## an In vacancy near the interface of Al2O3 on In-terminated InP(001), 1.2 Å into the InP from interface 1, the upper cation-terminated (001) face of InP against Al2O3, at a site bonded to 2 O + 2 P
HISS results
remark: one site in one model; one charge is only metastable; the same calculation in HSE06 missed its lab check
transition level above valence band of InP (-1/-2): 1.78 eV
transition level above valence band of InP (-1/-3): 1.85 eV
transition level above valence band of InP (-2/-3): 1.93 eV